Calculations on a (121)-oriented surface of perovskite DyCoO3 (on: anion) with r2SCAN+U yield a H adsorption energy at an anion site of -2.10 eV.
With r2SCAN+U, we obtain for a (121)-oriented surface of orthorhombic perovskite CaVO3 (on: anion) a H adsorption energy at an anion site of -0.82 eV.
Calculations on a (111)-oriented surface of cubic In3VO6 in Ia-3 (on: anion) with r2SCAN+U yield a H adsorption energy at an anion site of -0.70 eV.
With r2SCAN+U, we obtain for a (201)-oriented surface of orthorhombic Mg2TiO4 in Cmmm (on: anion) a H adsorption energy at an anion site of 0.06 eV.
Calculations on a (10-1)-oriented surface of monoclinic CaLaMgTaO6 in Pc (on: anion) with r2SCAN yield a H adsorption energy at an anion site of 0.18 eV.
Calculations on a (010)-oriented surface of orthorhombic Mn2V3O8 in Pca2_1 (on: anion) with r2SCAN+U yield a H adsorption energy at an anion site of -0.82 eV.
Calculations on a (101)-oriented surface of orthorhombic Co2(AsO4)(OH) in Pnnm with r2SCAN+U yield a H adsorption energy at an anion site of 0.67 eV.
With r2SCAN+U, we obtain for a (01-12)-oriented surface of rhombohedral Ca3WO6 in R-3 (on: anion) a H adsorption energy at an anion site of -0.01 eV.
With r2SCAN+U, we obtain for a (01-1)-oriented surface of triclinic AgV2O6 in P-1 a H adsorption energy at an anion site of -1.83 eV.
Calculations on a (110)-oriented surface of inverse trirutile Cr2WO6 with r2SCAN yield a H adsorption energy at an anion site of -0.43 eV.
With r2SCAN+U with 3 eV on V, we obtain for a (011)-oriented surface of orthorhombic Al2VO5 in Cmcm (on: anion, u: V 3) a H adsorption energy at an anion site of -1.79 eV.
Calculations on a (010)-oriented surface of orthorhombic Mg3V2O8 in Cmce (on: anion) with r2SCAN yield a H adsorption energy at an anion site of -0.37 eV.
Calculations on a (100)-oriented surface of monoclinic SnV4O12 in C2 with r2SCAN+U yield a H adsorption energy at an anion site of -0.41 eV.
Calculations on a (001)-oriented surface of triclinic NiV2O6 (on: anion) with r2SCAN+U yield a H adsorption energy at an anion site of -1.06 eV.
Calculations on a (100)-oriented surface of perovskite YCrO3 with r2SCAN+U yield a H adsorption energy at an anion site of -0.39 eV.
With r2SCAN, we obtain for a (001)-oriented surface of orthorhombic Ba2RuO3 in Immm a H adsorption energy at an anion site of 0.58 eV.
Calculations on a (010)-oriented surface of monoclinic MgTeO4 in P2/c with r2SCAN yield a H adsorption energy at an anion site of -0.31 eV.
Calculations on the (211) surface of Sr4MnTi3O12 in Im-3m with r2SCAN+U yield a H adsorption energy at an anion site of -1.54 eV.
Calculations on a (100)-oriented surface of Fe2O(BO3) warwickite in P2_1/c (on: anion) with r2SCAN+U yield a H adsorption energy at an anion site of -1.11 eV.
With r2SCAN+U, we obtain for a (100)-oriented surface of tetragonal CaThV2O8 in I-4m2 a H adsorption energy at an anion site of -0.08 eV.
With r2SCAN+U with 0 eV on Fe, we obtain for a (110)-oriented surface of monoclinic Fe2V4O13 in P2_1/c (on: anion, u: Fe 0) a H adsorption energy at an anion site of -1.01 eV.
With r2SCAN, we obtain for a (001)-oriented surface of monoclinic Ba2YFeO5 in P2_1/c a H adsorption energy at an anion site of -0.25 eV.
Calculations on a (11-2)-oriented surface of triclinic Li3V5O10 in P-1 with r2SCAN+U yield a H adsorption energy at an anion site of -0.43 eV.
Calculations on a (001)-oriented surface of monoclinic Zn2V4O9 in C2/c (on: anion) with r2SCAN+U yield a H adsorption energy at an anion site of -0.30 eV.
With r2SCAN, we obtain for a (0001)-oriented surface of trigonal Cr2UO6 in P-31m (on: anion) a H adsorption energy at an anion site of -0.83 eV.
With r2SCAN+U, we obtain for a (01-12)-oriented surface of rhombohedral Mn3WO6 in R-3 (on: anion) a H adsorption energy at an anion site of -0.28 eV.
With r2SCAN+U, we obtain for a (001)-oriented surface of alpha-MnMoO4 (on: anion) a H adsorption energy at an anion site of 0.05 eV.
With r2SCAN+U, we obtain for a (010)-oriented surface of monoclinic GdMo5O8 in P2_1/c a H adsorption energy at an anion site of -0.62 eV.
With r2SCAN+U with 3 eV on V, we obtain for a (100)-oriented surface of zircon-type GdVO4 (on: anion, u: V 3) a H adsorption energy at an anion site of -0.50 eV.
Calculations on the (110) surface of TiV3O9 in P21/c (on: anion) with r2SCAN+U yield a H adsorption energy at an anion site of -1.28 eV.
With r2SCAN, we obtain for a (01-1)-oriented surface of triclinic Sb(PO4)(OH) in P-1 a H adsorption energy at an anion site of -0.23 eV.
Calculations on a (010)-oriented surface of triclinic YMnW2O8 in P-1 (on: anion, u: W 1.5) with r2SCAN+U with 1.5 eV on W yield a H adsorption energy at an anion site of 0.41 eV.